Calculated properties

compound & symmetry & functional & incompressibility [GPa] \\
\hline
intermetallic W$_{7}$Ni & I4/mmm & EAM (force field) & 264 \\